compound, space group, case, functional, remark, result
PtMgSr3O6, R-3c, -2.4% [1-100] uniaxial strain, DFT-PBE, -, E_strained − E_unstrained 4.079 meV/atom; uniaxial normal stress (compression negative) -3.787 GPa
GeSb2S4, -, freestanding sheet, DFT-PBE, doubtful, ionization potential (IP) 6.1 eV